Calculated properties

CaNiO (P4$_2$/mmc) by DFT (PBEsol) -> lowest optical-branch frequency at the BZ center (negative for an imaginary mode) -107.9 cm-1
CaZrWO$_6$ (P312) by BEEF-vdW -> lowest optical-branch frequency at the BZ center (negative for an imaginary mode) -34.33 cm-1
W$_2$Ru$_5$Pt (Amm2) by PET-OMat-S (machine-learned potential) -> lowest optical-branch frequency at the BZ center (negative for an imaginary mode) 96.33 cm-1
InAlS2 (R-3m) by DFT (PBEsol) -> lowest optical-branch frequency at the BZ center (negative for an imaginary mode) 32.95 cm-1
Zr$_2$Co$_2$Cu (C2/c) by EAM (force field) (remark: doubtful: it relaxed to a cell whose proportions differ from the given one's by over 8%) -> lowest optical-branch frequency at the BZ center (negative for an imaginary mode) 56.87 cm-1
Co$_3$CuO (Pm$\bar{3}$m) by PET-OMat-S (machine-learned potential) -> lowest optical-branch frequency at the BZ center (negative for an imaginary mode) 64.18 cm-1
In3B2Sb5 (I-4m2) by PET-OMat-S (machine-learned potential) -> lowest optical-branch frequency at the BZ center (negative for an imaginary mode) 27.32 cm-1
Lu2ZrTaN4 (P2/m) by SevenNet-0 (machine-learned potential) -> lowest optical-branch frequency at the BZ center (negative for an imaginary mode) 91.14 cm-1
SrPtBr$_6$ (R$\bar{3}$) by PET-OMat-S (machine-learned potential) -> lowest optical-branch frequency at the BZ center (negative for an imaginary mode) 46.35 cm-1
In$_3$AuAl$_3$Ge$_2$ (P$\bar{6}$2m) by MACE-MPA-0 (machine-learned potential) -> lowest optical-branch frequency at the BZ center (negative for an imaginary mode) 31.20 cm-1
Ni2MoGe2Si4 (C222) by PET-OMat-S (machine-learned potential) -> lowest optical-branch frequency at the BZ center (negative for an imaginary mode) -67.31 cm-1
Fe4PtPd (F-43m) by DFT (PBEsol) -> lowest optical-branch frequency at the BZ center (negative for an imaginary mode) 130.6 cm-1
TaW$_7$ (Cmmm) by PET-MAD-S 1.6 (machine-learned potential) -> lowest optical-branch frequency at the BZ center (negative for an imaginary mode) 127.0 cm-1
Mg2PdAl (P63/mmc) by EAM (force field) -> lowest optical-branch frequency at the BZ center (negative for an imaginary mode) -52.92 cm-1
BaMnO$_2$ (P3$_1$21) by SevenNet-0 (machine-learned potential) -> lowest optical-branch frequency at the BZ center (negative for an imaginary mode) 48.70 cm-1
RbAsBr₄ (No. 5) by DFT (PBEsol) -> lowest optical-branch frequency at the BZ center (negative for an imaginary mode) 30.96 cm-1
SrV$_{10}$O$_{15}$ (Cmce), +3% uniaxial strain along [010] by DFT (PBEsol) -> lowest optical-branch frequency at the BZ center (negative for an imaginary mode) -90.21 cm-1
RbAgPtF$_6$ (P312) by DFT (PBEsol) -> lowest optical-branch frequency at the BZ center (negative for an imaginary mode) 28.11 cm-1, ε$_∞$ (isotropic average) 2.487, polarization-averaged long-wavelength refractive index 1.577, birefringence (n$_e$ − n$_o$) -0.184
Mg3VNi4 (R-3m) by SevenNet-0 (machine-learned potential) -> lowest optical-branch frequency at the BZ center (negative for an imaginary mode) 83.76 cm-1
Co$_6$CdCu$_2$Si$_3$ (Cmmm) by r2SCAN meta-GGA -> lowest optical-branch frequency at the BZ center (negative for an imaginary mode) 131.9 cm-1
Ta$_4$V$_5$ (P$\bar{3}$m1) by DFT (PBEsol) -> lowest optical-branch frequency at the BZ center (negative for an imaginary mode) 65.48 cm-1
Fe$_2$ZrGa$_2$ (I4/mmm) by PET-OMat-S (machine-learned potential) -> lowest optical-branch frequency at the BZ center (negative for an imaginary mode) 111.4 cm-1
CoNi$_7$ (P$\bar{6}$m2) by DFT-LDA -> lowest optical-branch frequency at the BZ center (negative for an imaginary mode) 144.2 cm-1
CoCu$_3$ (Cmmm) by PET-OMat-S (machine-learned potential) -> lowest optical-branch frequency at the BZ center (negative for an imaginary mode) 117.6 cm-1